Simulation summary

crystal; symmetry; case; method; remark; result
PbZrO3; Pbam; As_i center, in the growth that favours it most, with chemical potentials relative to the elements of -0.07 eV for As; r2SCAN with HSE06 band edges; "a lower state may be missing; not checked against measurements"; "defect formation energy ΔHD,q (q = +4, EF = EV) -4.01 eV; defect formation energy ΔHD,q (q = +3, EF = EV) -2.73 eV; defect formation energy ΔHD,q (q = +2, EF = EV) -0.56 eV; defect formation energy ΔHD,q (q = +1, EF = EV) 1.79 eV; defect formation energy ΔHD,q (q = 0, EF = EV) 4.14 eV; defect formation energy ΔHD,q (q = -1, EF = EV) 6.43 eV"
Sr/Mo co-substituted HfO2 (monoclinic, P21/c) with cation fractions of 6.25% and 6.25%, respectively; -; stress-free, one quasi-random Hf28Sr2Mo2O64 cell; r2SCAN+rVV10; not checked against measurements; relative energy with respect to the ferroelectric Pca2_1 phase -21.4 meV per formula unit
the aqueous cleavage of the Ge-H bond of GeH2(SiH3)-H (a cluster model of SiGe) by F⁻; -; 3 further explicit waters, etchant at 1 mol/L, direct path with no adduct; r2SCAN-D4/SMD//B3LYP-D4; this method missed its lab check; Gibbs energy of the transition state relative to the separated reactants (Ge-F forms, Ge-O forms, Ge-H breaks and H transfer, 25 °C) 151.9 kJ/mol
amorphous indium zinc oxide with an atomic In:Zn ratio of 5:1; -; "O atom (bonded to 3 In; 3.14 Å from the defect) at interstitial H (charge -1; as a hydroxyl; nearest metals Zn at 2.4 Å, In at 2.6 Å, In at 2.9 Å, In at 3.0 Å and In at 3.0 Å)"; r2SCAN; "such values missed their lab check; a learned potential made the glass; the structure isn't a minimum in HSE06; it may ionize in a larger cell; metals trap two of the electrons, and in HSE06 such forms are almost never as stable as charge +1; includes a lasting rearrangement of the glass"; "nuclear quadrupole coupling constant C_Q of ¹⁷O 5.22 MHz; EFG tensor asymmetry 0.21"
one Br atom on free-standing graphene with a four-atom hole (one C and its three neighbours) whose 6 rim atoms each carry one H; -; at the transition state for passing through; RPBE-D3(0) on r2SCAN+rVV10 geometries; -; total spin magnetic moment 1 μB
Si; -; W_Si center, charge -1, spin 1/2, about D2d symmetry, nucleus: Si with 4 Si at 2.35 to 2.36 Å, 3.88 Å from the atom with the most spin, mean of 8 alike; r2SCAN on HSE06 geometries; -; Voronoi spin population of the atom 0.006 electrons
GaN; -; In_Ga–Mg_Ga complex, charge -1; r2SCAN; such values missed their lab check; "N 1s initial-state CLS (binding-energy scale, perfect-crystal reference) of one atom at a distance of 1.3 Å from the defect centre -1.25 eV; N 1s initial-state CLS (binding-energy scale, perfect-crystal reference) of one atom at a distance of 2.2 Å from the defect centre -1.02 eV; N 1s binding-energy shift from the defect-free crystal in the initial-state approximation (average of 2 atoms 2.7 Å from the defect center) -0.49 eV; N 1s binding-energy shift from the defect-free crystal in the initial-state approximation (average of 2 atoms 3.2 Å from the defect center) -1.15 eV; N 1s initial-state CLS (binding-energy scale, perfect-crystal reference) of one atom at a distance of 3.6 Å from the defect centre -0.46 eV; N 1s initial-state CLS (binding-energy scale, perfect-crystal reference) of one atom at a distance of 4.6 Å from the defect centre -0.32 eV"
the aqueous cleavage of the Si-O bond of Si(OH)3-OH by H3PO4; -; 2 further explicit waters, etchant at 1 mol/L, associative path; DLPNO-CCSD(T)/CBS//B3LYP-D4 plus ωB97M-V/SMD solvation; this method missed its lab check; relative Gibbs energy of the post-reaction complex (25 °C, separated reactants as zero) 11.0 kJ/mol
V_O defect in the interface region of GeO2 on Ge(001); -; 1.9 Å into the amorphous GeO2 from interface 1, total charge 0, reaction: Ge-Ge + H2O → Ge-OH + H-Ge; r2SCAN + harmonic transition-state theory; "one path at one site in one model; may include a change elsewhere in the stack; only H's modes are counted, with one too many at the saddle; no tunnelling; not checked against measurements"; "hydrogen-to-deuterium isotope effect on the forward reaction rate at 125 °C 1.7; hydrogen-to-deuterium isotope effect on the forward reaction rate at 400 °C 1.4"
Rh; Fm-3m; brittle cleavage along a (111) sheet of Cu solutes occupying Rh lattice sites, 4.0 Cu per nm² or 1 per 4 primitive cells of the plane, neutral cell, cut between atomic planes 2.19 Å apart; PBEsol on rescaled r2SCAN geometries; "not checked against measurements; may be of another magnetic state"; "change in work of separation per Cu solute atom vs. the undoped crystal, without surface relaxation -0.35 eV; maximum traction under rigid separation (estimated at the r2SCAN peak-traction opening) 35.3 GPa; relative shift of the maximum traction from the pure-crystal value, estimated at the opening of maximum traction in r2SCAN -6.7 %"
the gas-phase protolysis Rh(NH2)Cl2 + NH3 → Rh(NH2)2Cl + HCl; -; -; collision-limit rate theory on CCSD(T)//ωB97X-D3(BJ); "the same calculation in ωB97M-V missed its lab check on rates; no saddle was found, and the real rate may be far lower; a large T1 diagnostic; needs a change of spin, so may be far slower; the pair may be trapped as a complex; a second search found a slower path, over a saddle"; "log₁₀ k∞ at 100 °C (upper limit, singlet PES, k∞ in cm³ molec⁻¹ s⁻¹) -10.9; log₁₀ k∞ at 200 °C (upper limit, singlet PES, k∞ in cm³ molec⁻¹ s⁻¹) -10.7; log₁₀ k∞ at 300 °C (upper limit, singlet PES, k∞ in cm³ molec⁻¹ s⁻¹) -10.6; log₁₀ k∞ at 400 °C (upper limit, singlet PES, k∞ in cm³ molec⁻¹ s⁻¹) -10.5"
Mo(110), with half a layer of O in threefold hollows (2×1); -; band of the symmetric C-H stretch of CH3 bonded to Si (3 modes per cell) at the reacting site after the step SiMe3(NMe2) → SiMe3* + NMe2*, 1.1 nm² cell; r2SCAN+rVV10; "such values missed their lab check in r2SCAN+rVV10; the product may have lower forms"; "lowest harmonic frequency in the band 2998 cm^-1; harmonic vibrational frequency of the band's highest mode 3019 cm^-1"
monoclinic ZrO2; -; Nb_Zr–Sr_Zr complex, charge 0, spin 1/2, about C1 symmetry, nucleus: Zr with 7 O at 2.04 to 2.32 Å, 3.91 Å from the atom with the most spin; r2SCAN on HSE06 geometries; "this charge is never the stable one; the isotropic part lacks core polarization; in a test radical the isotropic part was over 25% off the all-electron value"; ⁹¹Zr dipolar hyperfine term T (A∥ = a_iso + 2T) -3.72 MHz
Sn on Ga's site with added H near the interface of amorphous HfO2 on amorphous InGa3Zn2O8; -; 1.2 Å into the amorphous InGa3Zn2O8 from interface 1; r2SCAN; "one site in one model; a metastable level in HSE06; the glass itself may hold the carrier; includes a wider rearrangement of the stack; its depth differs with its charge; the same calculation in HSE06 missed its lab check"; defect level (+1/0) above EV of a-InGa3Zn2O8 1.21 eV
third transition state in the aqueous cleavage of the Ge-Ge bond of Ge(GeH3)(OH)2-GeH3 (a cluster model of germanium) by HF; -; "4 further explicit waters, etchant at 1 mol/L, associative path; at this point: H transfer"; B3LYP-D4/C-PCM; -; "Ge-Ge bond distance (bond to the leaving group) 4.528 Å; magnitude of the imaginary frequency ν‡ 845 cm^-1"
(010) 180° DW in polar Pca21-phase Hf0.500Zr0.500O2; -; with the tetragonal pattern reversed and the polar layers in register, which is locally Pbca, one random arrangement of 168 sites; HSE06 on r2SCAN+rVV10 geometries; not checked against measurements; domain wall energy per unit area -11 mJ/m²
gas-phase ion-pair formation e⁻ + PtMe2(PMe3) → PtMe2⁻ + PMe3⁺ + e⁻; -; -; ωB97M-V//ωB97X-D3(BJ); not checked against measurements; thermochemical threshold at 0 K 8.58 eV
vacuum-separated Hf0.5Zr0.5O2 (100) slab containing 6 cation planes and constructed from the non-centrosymmetric orthorhombic structure (space group Pca2_1); -; polar axis c, Hf and Zr in alternate planes, 1×2 cell, bare, doped with 2 Ga for Hf and 1 O vacancy per 51 Å² cell, dopants in the outermost cation layer at the face with the lower vacuum level before doping; one-shot HSE06 on r2SCAN+rVV10 orbitals and geometries; "not checked against measurements; the doped film is only metastable"; dopant solution energy per Ga atom, β-Ga2O3 consumed and monoclinic HfO2 released -0.246 eV per Ga
breakdown of CHN(C)CHCHN already adsorbed on Co/Si-terminated CoSi2(110) into CHCHN* and CHNC*; -; -; harmonic transition-state theory on r2SCAN+rVV10//rev-vdW-DF2; "the same calculation in rev-vdW-DF2 missed its lab check on barriers; the surface itself rearranges; the barrier may be far too high, as the path may not begin at the reactant's lowest pose"; "base-10 logarithm of the forward reaction rate constant in s⁻¹ at 200 °C 5.7; base-10 logarithm of the forward reaction rate constant in s⁻¹ at 300 °C 7.1; base-10 logarithm of the forward reaction rate constant in s⁻¹ at 400 °C 8.1"
bare NiAl(110); -; ordered monolayer of the amine C10H6F17N (R-NH2 → RNH2*, R = 1H,1H,2H,2H-perfluorodecyl), 3.46 molecules per nm², 2 per cell; BEEF-vdW on rev-vdW-DF2 geometries; not checked against measurements; "average reaction energy per adsorbate (uncoated surface and gas as reference, negative = favourable) -1.44 eV; substrate work function before coating 4.91 eV"
the reaction Ti(CH3)Cl3* → TiCl3* + CH3* on Al-terminated γ-TiAl(110) precovered with 6.6 C2H5 per nm²; -; 1.37 nm² cell; RPBE//rev-vdW-DF2; "the surface itself rearranges; an adsorbed state may be short-lived; the barrier may be far too high, as the path may not begin at the reactant's lowest pose; the layer rearranges into a higher form than its reference, and a lower one may exist; may include a further rebuilding of the surface; the reactant is unbound in this method, so this means little"; activation energy (Ea) relative to the adsorbed reactant state 4.99 eV
aminated monoclinic HfO2(001) slab with 3.8 NH2 and 3.8 OH per nm², both in bridge sites; -; "C atom (in C8H25N4Sn; bonded to 3 H and N; 1.8 Å above the adsorbate-free surface's top heavy atom; one of 2 alike) of reacted Sn(NMe2)4 (turned into C8H25N4Sn (with H from the slab, on Hf and N)), coverage 0.95 per nm²"; PBEsol ΔSCF on r2SCAN+rVV10 geometries; "its lab check passed, but had no case like this; the surface is metastable, as it has a lower form; other products may be lower"; C 1s core-level binding energy (CLBE, from the surface's pre-adsorption vacuum level, aligned to one measured peak) 290.30 eV
O vacancy near the o-HfO2(100)/a-SiO2 interface; -; 1.8 Å into the orthorhombic HfO2 from interface 2, at a site bonded to 3 Hf; HISS; "one site in one model; not converged with the cell's size; the same calculation in HSE06 missed its lab check"; "CTL (+2/+1) relative to the o-HfO2 VBM 4.55 eV; CTL (+1/0) relative to the o-HfO2 VBM 4.69 eV; CTL (0/-2) relative to the o-HfO2 VBM 5.92 eV"
Al(111) clean surface; -; "reaction F* + SiF3* → SiF4 (ligand's removal by a reducing agent's fragment; following SiF4 → SiF3* + F*; the grafted Si is bonded to one Al of the surface), 1.10 nm² cell"; RPBE//r2SCAN+rVV10; "not checked against measurements; other bonds change too; the reference surface isn't in its lowest form"; "reaction energy to the separated products -0.34 eV; energy change of reaction up to the adsorbed products 0.00 eV; E_des (product) -0.34 eV"